First-principles data

monoclinic Al2TaCo3 (Cm) by WC (remark: doubtful: it includes the strain energy of another functional's geometry) → E_f -0.23 eV per atom
orthorhombic MgZnSiO4 (I212121) by GGA-PBEsol → a-axis lattice constant 6.514 Å, b 6.830 Å, c lattice constant 7.132 Å, ρ_calc 3.804 g/cm3, average distance from each atom to its closest neighbor 1.739 Å, shortest Mg–neighbor distance in the first coordination shell 1.970 Å